IrRuNa2O6 [P21/c]
functional: r²SCAN+rVV10
max. atomic moment: 1.26 μ_B
volume magnetization μ0M: 0.01 T
magnitude of the spin polarization at the Fermi level: 5 %
energy advantage of parallel spin alignment over the best alternative arrangement: -78 meV per magnetic atom

gadolinium oxide fluoride [I4/m]
functional: r2SCAN
max. atomic moment: 6.82 μ_B
volume magnetization μ0M: 0.00 T
energy advantage of parallel spin alignment over the best alternative arrangement: -2 meV per magnetic atom

Li4MnSn2O7 [C2/c]
functional: r²SCAN+U
max. atomic moment: 4.15 μ_B
volume magnetization μ0M: 0.00 T
energy advantage of parallel spin alignment over the best alternative arrangement: -3 meV per magnetic atom

MnAl2O(BO3)2 [R-3]
functional: r²SCAN+U
max. atomic moment: 4.34 μ_B
volume magnetization μ0M: 0.40 T
energy advantage of parallel spin alignment over the best alternative arrangement: 0.0 meV per magnetic atom